Computed values

SevenNet-l3i5 (machine-learned potential) gives cubic TiPbSr<sub>2</sub>O<sub>6</sub> [Fm-3m] a V/N of 13.9 Å³/atom.

GGA-PBE gives CuGaO2 [P3m1] a magnetization M of 0.05 μB/atom.

PBE+rVV10L predicts that orthorhombic TiSi [Cmmm] (-2.4% strain applied along the [001] axis) has a V/N of 14.4 Å³/atom.

GGA-PBE predicts that an atomically thin sheet of HfTe<sub>2</sub> (biaxial strain ε<sub>∥</sub> = +3%) has a nearest-neighbor distance averaged over all atoms of 2.924 Å, a height difference Δz between the highest and lowest atoms of 3.427 Å, a shortest Hf–neighbor distance in the first coordination shell of 2.924 Å and a maximum distance from Hf to its first-shell neighbors of 2.924 Å.

CHGNet 0.3.0 (machine-learned potential) predicts that orthorhombic WNbO<sub>5</sub> [Amm2] has a V/N of 14.3 Å³/atom.

GGA-PBE predicts that orthorhombic Ti<sub>2</sub>BiKO<sub>6</sub> [Amm2] has a V/N of 12.7 Å³/atom.

GGA-PBE gives rhombohedral Ga<sub>3</sub>YO<sub>6</sub> [R3] ((0001) biaxial strain, ε<sub>∥</sub> = -3%, ε<sub>⊥</sub> = 0) a nearest-neighbor distance averaged over all atoms of 1.948 Å, a shortest Y–neighbor distance in the first coordination shell of 2.143 Å and a maximum distance from Y to its first-shell neighbors of 2.375 Å.

PBE+D3(BJ) predicts that trigonal SnSeTe [P3m1] (keeping the ZrSeTe lattice) has a DOS within ~0.2 eV of E<sub>F</sub> of 0.435 states/eV per atom, an avg. Fermi velocity v<sub>F</sub> of 6.141 10⁵ m/s, a polycrystalline shear modulus in the Voigt-Reuss-Hill approximation of 14.51 GPa, a Young's modulus (Voigt–Reuss–Hill average) of 38.91 GPa, a C<sub>11</sub> of 75.23 GPa and a C<sub>12</sub> of 33.93 GPa.

GFN1-xTB (tight binding) predicts that GeSi4C5 [I-4m2] (remark: without LO-TO splitting) has an ω<sub>max</sub>(Γ) of 754 cm-1.

vdW-DF2 predicts that orthorhombic CaSrSi [Pnma] ((001) biaxial strain, ε<sub>∥</sub> = +2%, ε<sub>⊥</sub> = 0) has a calculated E<sub>gap</sub> of 0.54 eV.

PET-OMat-S (machine-learned potential) predicts that rhombohedral ordered Sn<sub>0.2</sub>Ge<sub>0.8</sub>S [R3m] has a polycrystalline shear modulus in the Voigt-Reuss-Hill approximation of 21.66 GPa, a Young's modulus (Voigt–Reuss–Hill average) of 54.19 GPa, a C<sub>11</sub> of 83.28 GPa, a C<sub>12</sub> of 23.91 GPa, a C<sub>13</sub> of 27.98 GPa and a C<sub>33</sub> of 33.50 GPa.

MACE-MPA-0 (machine-learned potential) gives HfMo2N3 [P-3m1] (remark: without LO-TO splitting) an ω<sub>max</sub>(Γ) of 483 cm-1.